DFT results

1. Al4Ni3 [C2/m], -1.6% uniaxial strain along [100]: PBEsol lattice parameter along the a axis 11.06 Å, unit cell dimension b 3.848 Å, unit-cell parameter c 4.819 Å, calculated density 4.831 g/cm³, average nearest-neighbor distance 2.388 Å, shortest Ni–X distance (X in the first shell) 2.362 Å